Relaxed structures from a DFT study of one impact of a neutral 50 eV Ar atom on Si(100)-(2×1), with one H on each dimer atom; on a line that passes 1.98 Å from H 1.4 Å above the top and 1.01 Å from H 1.4 Å above the top

They can include metastable forms, forms that only their symmetry keeps from distorting, and reference structures, such as a clean host or a free molecule. Many lattices were held, and may come from another functional. Learned potentials proposed many of the starting structures, and made any amorphous part.

A slab after an impact (48 H and 144 Si atoms), relaxed in r2SCAN with the first 64 atoms held:
192
Lattice="10.8715 10.8715 0 -10.8715 10.8715 0 0 0 27.1" pbc="T T F"
H 0.806 0.806 2.006
H 1.912 1.912 2.006
H -1.914 3.522 2
H 3.524 3.524 2.006
H -0.804 4.632 2
H 4.63 4.63 2.006
H -4.63 6.241 2.006
H 0.804 6.239 2
H 6.242 6.242 2.006
H -3.524 7.348 2.006
H 7.348 7.348 2.006
H 1.914 7.35 2
H -7.35 8.957 2
H -1.912 8.959 2.006
H 3.522 8.957 2
H 8.959 8.959 2.006
H -6.239 10.068 2
H -0.806 10.066 2.006
H 4.632 10.068 2
H 10.066 10.066 2.006
H -4.632 11.675 2
H 0.806 11.677 2.006
H 6.239 11.675 2
H -3.522 12.786 2
H 1.912 12.784 2.006
H 7.35 12.786 2
H -1.914 14.393 2
H 3.524 14.395 2.006
H -0.804 15.504 2
H 4.63 15.502 2.006
H 0.804 17.111 2
H 1.914 18.222 2
Si 0 0 2.928
Si -2.718 2.718 2.928
Si 2.718 2.718 2.928
Si -5.436 5.436 2.928
Si 0 5.436 2.928
Si 5.436 5.436 2.928
Si -8.154 8.154 2.928
Si -2.718 8.154 2.928
Si 2.718 8.154 2.928
Si 8.154 8.154 2.928
Si -5.436 10.872 2.928
Si 0 10.872 2.928
Si 5.436 10.872 2.928
Si -2.718 13.589 2.928
Si 2.718 13.589 2.928
Si 0 16.307 2.928
Si -1.359 1.359 4.287
Si -4.077 4.077 4.287
Si 1.359 4.077 4.287
Si -6.795 6.795 4.287
Si -1.359 6.795 4.287
Si 4.077 6.795 4.287
Si -9.513 9.513 4.287
Si -4.077 9.513 4.287
Si 1.359 9.513 4.287
Si 6.795 9.513 4.287
Si -6.795 12.231 4.287
Si -1.359 12.231 4.287
Si 4.077 12.231 4.287
Si -4.077 14.948 4.287
Si 1.359 14.948 4.287
Si -1.359 17.666 4.287
Si -2.718 5.436 5.621
Si -0.003 8.155 5.625
Si -8.153 10.87 5.626
Si 2.719 10.869 5.622
Si -5.435 13.589 5.625
Si 5.439 13.587 5.625
Si -2.716 16.306 5.625
Si 0.003 19.022 5.625
Si 0.001 2.716 5.655
Si 2.718 5.436 5.657
Si -5.438 8.154 5.658
Si 5.438 8.151 5.656
Si -2.719 10.872 5.657
Si 8.157 10.869 5.656
Si 0.001 13.59 5.658
Si 2.718 16.307 5.657
Si -1.376 4.094 6.992
Si -4.057 6.777 6.993
Si 1.338 6.811 6.995
Si -6.816 9.528 7.003
Si -1.343 9.497 7
Si 4.059 9.526 6.993
Si -9.494 12.212 6.996
Si -4.094 12.249 6.999
Si 1.377 12.207 6.995
Si 6.782 12.245 6.997
Si -6.778 14.929 6.996
Si 4.096 14.929 6.995
Si -1.373 14.97 7.003
Si -4.057 17.646 6.997
Si 1.343 17.684 7.003
Si -1.337 20.363 6.994
Si -5.399 5.404 8.346
Si 5.41 10.898 8.349
Si 2.751 13.552 8.346
Si -2.743 2.744 8.353
Si -0.03 5.463 8.351
Si -2.688 8.121 8.353
Si 2.685 8.181 8.351
Si -10.835 10.835 8.351
Si 0.028 10.843 8.358
Si -5.464 10.899 8.357
Si -8.122 13.557 8.353
Si -2.745 13.62 8.354
Si -5.407 16.276 8.352
Si -0.027 16.343 8.366
Si -2.678 18.988 8.35
Si 2.682 19.055 8.366
Si -1.343 1.354 9.614
Si 1.362 4.078 9.61
Si -6.783 6.792 9.608
Si 4.074 6.792 9.609
Si -4.074 9.51 9.617
Si 6.801 9.499 9.609
Si -1.36 12.234 9.622
Si 1.366 14.941 9.608
Si -4.071 4.075 9.8
Si -1.36 6.789 9.8
Si 1.358 9.512 9.802
Si -6.793 12.229 9.805
Si 4.08 12.225 9.796
Si -4.075 14.948 9.801
Si -1.356 17.679 9.821
Si 1.349 20.386 9.823
Si 0.007 2.721 10.926
Si 2.718 5.436 10.927
Si -5.43 8.148 10.931
Si 5.433 8.152 10.922
Si -2.713 10.869 10.936
Si 8.1 10.923 10.883
Si 0.002 13.591 10.934
Si 2.75 16.281 10.909
Si -2.716 5.432 11.202
Si -0.001 8.146 11.194
Si -8.149 10.869 11.204
Si 2.72 10.871 11.194
Si -5.437 13.593 11.196
Si 5.438 13.588 11.189
Si -2.721 16.31 11.197
Si 0 19.027 11.233
Si 1.277 1.435 12.417
Si -1.276 3.995 12.421
Si 3.997 4.156 12.423
Si 1.437 6.714 12.422
Si -4.151 6.871 12.429
Si 6.714 6.882 12.414
Si -6.713 9.426 12.429
Si 4.155 9.432 12.417
Si -1.437 9.58 12.426
Si -4.007 12.154 12.425
Si 6.875 12.152 12.423
Si 1.287 12.309 12.422
Si -1.276 14.886 12.426
Si 4.01 15.017 12.426
Si 1.47 17.562 12.383
Si -1.057 20.077 13.121
Si 2.209 3.222 13.629
Si 0.509 4.925 13.637
Si -5.937 5.938 13.637
Si 4.928 5.947 13.628
Si 3.224 7.647 13.634
Si -3.225 8.659 13.643
Si -4.929 10.361 13.642
Si 5.944 10.367 13.624
Si -0.496 11.366 13.629
Si -2.181 13.059 13.565
Si 8.661 13.076 13.627
Si 2.216 14.095 13.634
Si 0.525 15.807 13.629
Si 3.226 18.502 13.628
Si -0.479 0.551 13.712
Si 7.598 8.635 13.715
H -0.323 19.322 14.203
H 2.582 2.843 15.025
H 0.133 5.301 15.032
H -5.561 5.561 15.032
H 5.31 5.571 15.024
H 2.852 8.025 15.03
H -2.847 8.283 15.038
H -5.294 10.732 15.042
H 5.561 10.76 15.014
H -0.13 10.997 15.029
H 8.267 13.46 15.015
H 2.591 13.721 15.031
H 0.178 16.203 15.025
H 2.832 18.866 15.022
H -0.027 0.476 15.138
H 7.68 8.176 15.136
